First-principles data

When TaB₂ (#191) is calculated with r2SCAN meta-GGA, the average Bader charge of B is -0.77 e.